Calculated properties

Formula  Symmetry  Case  Functional  Density of states within about 0.4 eV of the Fermi level [states/eV per atom]
AgAlRuTi  I-4m2  neutral Ru(Ag) center, supercell of 36 atoms  r²SCAN  0.507